Compound, System, Theory, Mean Pd-O bond length between added atoms and substrate [Å], Mean Si-O bond length between added atoms and substrate [Å]
"MnP-type PdSi(010) surface with an annealed, randomly deposited O coverage of 14.6 nm⁻²", "mean over 2 configurations, 137 Å² surface unit cell", r²SCAN, 2.23, 1.65